tetragonal PtRu (P4/mmm), [100]–[001] shear strain: +2.25%
functional: r²SCAN
mean density of states in a window of roughly ±0.2 eV centred on EF: 1.357 states/eV per atom
Fermi-surface average of vF: 4.995 10⁵ m/s
energy difference ΔE with respect to the unstrained lattice: 4.789 meV/atom
τ_shear: 4.705 GPa